First-principles data

We ran HSE06 on a Hf vacancy ($\mathrm{V_{Hf}}$) in o-HfO$_2$ (space group Pca2$_1$) (ground-state structure at each charge state q) (remark: a doubtful state; an unsure charge correction; not checked against measurements) and found that its linear pressure coefficient of ε(-2/-4) − E$_{VBM}$ is 17 meV/GPa and its pressure coefficient of the (-2/-4) transition level relative to the conduction band, as depth below the CBM is -8 meV/GPa.

We ran r²SCAN+rVV10 on the reaction H* + H* → H2(g) (recombinative desorption) with one atom from each of two neighbouring top atoms that aren't dimerised (GeH-H and GeH-H) on H-covered Si(001)-2×1 (2.36 nm² cell) (remark: not checked against measurements) and found that its energy change of reaction, final state = separated products is -0.08 eV, its energy of reaction to the adsorbed products (desorption not included) is -0.10 eV and its desorption energy of the gas-phase product is 0.01 eV.

We ran scalar-relativistic r²SCAN on a free pair of neutral aluminum and rhenium atoms (lowest electronic state found, head-on collision, vs. center-of-mass energy) (remark: not checked against measurements; lacks spin-orbit coupling, which matters here) and found that its apsis of the collision at 1 eV is 1.825 Å, its apsis of the collision at 3 eV is 1.725 Å, its apsis of the collision at 10 eV is 1.537 Å, its apsis of the collision at 30 eV is 1.303 Å and its apsis of the collision at 100 eV is 1.028 Å.

We ran r2SCAN on He in an interstitial position ($\mathrm{He_{i}}$) in TiSi$_2$ (space group Fddd) (lowest-energy site, He coordinated by 1 Ti and 2 Si, host Si pushed off lattice sites) and found that its shortest helium-titanium distance is 1.75 Å, its shortest helium-silicon distance is 2.08 Å and its distance from He to the nearest ideal Si lattice site (vacant) is 1.08 Å.

We ran HSE06 on r²SCAN+rVV10 geometries on α-PbO$_2$-like TiO$_2$ with Ge occupying 3 of the Ti sites in 8 formula units (SG P1, 1 SQS cell, unstressed) (remark: not checked against measurements; the α-PbO2-type cell's phonons weren't tested) and found that its calculated energy gap is 4.04 eV.

When an H atom (neighbours In at 1.78 Å (which has 4 O); nearest O at 2.45 and 2.47 Å) at an O vacancy holding one H (charge 0; as H on metal; the missing O was bonded to 2 In and 2 Zn; nearest metals In at 2.0 Å, Zn at 2.0 Å, In at 2.2 Å, Zn at 2.7 Å and Ga at 3.6 Å) in amorphous InGaZnO_x (In/Ga/Zn molar ratio 5/1/6) is calculated with r2SCAN (remark: not checked against measurements; a learned potential made the glass; this form is never the stable one in HSE06), the ¹H isotropic hyperfine coupling constant is 69.9 MHz, the smallest-magnitude eigenvalue of the ¹H hyperfine matrix is 68.7 MHz, the principal value of A(¹H) with the second-largest magnitude is 69.0 MHz and the ¹H hyperfine interaction along the principal axis of strongest coupling is 71.9 MHz.

When an O atom (in OH; bonded to H, and to Si and Co of the surface) of reacted CF3COOH (split into OH (on Co and Si) and C2F3O (on Co and Si)) on bare CoSi2(111), ending in a Si-Co-Si trilayer (coverage 0.91 per nm²) is calculated with r²SCAN+rVV10 (remark: other products may be lower), the O–H bond length is 0.97 Å, the O–Si(surf) bond length is 1.71 Å, the O–Co(surf) bond length is 2.14 Å and the height along the surface normal, measured from the adsorbate-free slab's topmost heavy atom is 1.3 Å.

We ran HISS on the O-site Cl dopant in a-InGaZnO$_4$ (threefold O site in the pristine host with Ga at 1.83 Å and Zn at 1.93 and 1.96 Å, E$_F$ = E$_C$, ½Cl$_2$ and ½O$_2$ as references) (remark: a learned potential made the glass; not checked against measurements; one site in one model; includes a lasting rearrangement of the glass) and found that its formation energy in charge state -1 is 3.17 eV.

When an O vacancy near the interface of amorphous HfO2 on amorphous SiO2 (5.4 Å into the amorphous SiO2 from interface 1, total charge 0, reaction: Si-Si + H2 → Si-H + H-Si) is calculated with HSE06 (remark: one path at one site in one model; not checked against measurements), the initial-state energy, E$_{IS}$, with the lone neutral site and H$_2$ in the gas phase as the energy zero is -0.01 eV and the ΔE$_{TS}$ vs. neutral site + H$_2$(g) is 3.37 eV.

When aqueous [Al(C3H2O4)(OH)(H2O)3] (octahedral, singlet, ligand bound by 2 carboxyl O; ligand, in any protonation state: malonate) is calculated with ωB97M-V/SMD//B3LYP-D4 with no outer waters, the Al partial atomic charge (IAO) is 1.46 e, the intrinsic atomic orbital charge on the malonate ligand is -1.41 e, the IAO group charge averaged over the water ligands is 0.19 e, the IAO charge on the hydroxide ligand is -0.63 e and the IAO charge on the most positive H is 0.443 e.

We ran r²SCAN+rVV10//rev-vdW-DF2 on Ru(C$_2$H$_5$)Cl$_3$(ads) → Ru(C$_2$H$_4$)Cl$_3$(ads) + H(ads) on the Ru(0001) surface (remark: the same calculation in rev-vdW-DF2 missed its lab check) and found that its activation barrier relative to the adsorbed reactant is 0.62 eV.

When a shorted capacitor of polar (Pca21) Hf0.5Zr0.5O2 (001) between Si-ended CoSi2(001) electrodes (8 cation planes thick, ordered alloy, fluorite-type CoSi2 strained to fit the film, abrupt single-domain model, polarization counted from cubic fluorite) is calculated with RPBE on r²SCAN+rVV10 geometries (remark: not checked against measurements; the electrode is strained by up to 5.1%), the out-of-plane electric field E$_z$ inside the film (negative if antiparallel to P) is -0.5 MV/cm.

When HNMe2 adsorbed on TiN(111), with a full layer of O in the places of the next N (non-dissociative adsorption, θ = 1.08 nm⁻²) is calculated with rev-vdW-DF2 (remark: an idealized termination; a bond of the surface opens), the shortest N_ads–Ti_surf bond distance is 2.15 Å.

When rutile-type TiO$_2$ with 1 Al on the Ti sublattice and 1 F on the O sublattice per 8-formula-unit cell (single-domain (101) thin film coherent with MoO$_2$, at 0 K and constant strain, energetically preferred among sampled configurations, P1 structure, axes of the rutile parent cell) is calculated with r²SCAN+rVV10 with PBEsol's Born charges and ε∞ (remark: this method missed its lab check; functionals disagree on how polar it is; for one orientation of the dopants; the cell is polar, so this may be a frozen ferroelectric's response; undoped rutile TiO2 comes out much too soft), the smallest eigenvalue of the static dielectric tensor is 76.9, the intermediate principal static relative permittivity is 175 and the maximum static dielectric eigenvalue ε$_{max}$ is 213.

When CHCH$_2$CH$_2$C(ads) → CCH$_2$CH$_2$C(ads) + H(ads) on the Ir(111) surface is calculated with harmonic transition-state theory on rev-vdW-DF2 (remark: this method missed its lab check on barriers; the saddle has no imaginary mode on a rigid slab), the log10(k$_f$/s⁻¹) at 200 °C is 13.0, the log10(k$_f$/s⁻¹) at 300 °C is 13.1, the log10(k$_f$/s⁻¹) at 400 °C is 13.1 and the base-10 logarithm of the per-site reverse rate constant in s⁻¹ at 300 °C and unit coverages is 6.3.

We ran rev-vdW-DF2 on the band of the antisymmetric Si-H stretch of SiH3 bonded to Si (one mode per cell) at the reacting site after the step Si2H6(g) → Si2H5* + H* (at the two atoms of one dimer (bare Si and bare Si)) on clean Si0.25Ge0.75(001)-2×1 (simulation cell of 2.5 nm²) (remark: the product may have lower forms) and found that its harmonic vibrational frequency is 2147 cm^-1.